According to r²SCAN+D3(BJ), HfI6Na2 (R-3, No. 148) has an average volume per atom of 37.7 Å³ per atom.
According to DFT-PBEsol, In3AlPSb3 (R3m) (remark: without LO-TO splitting) has a maximum zone-center phonon frequency (no LO-TO splitting) of 406 1/cm.
At the DFT-HSE06 level, CaIrLaZn (Amm2, No. 38) shows a lowest optical phonon frequency at Γ (imaginary shown as negative) of 68.51 1/cm.
According to PET-MAD-S 1.6 (machine-learned potential), In3Al2SbS6 (C2/m) (remark: without LO-TO splitting) has a maximum zone-center phonon frequency (no LO-TO splitting) of 345 1/cm.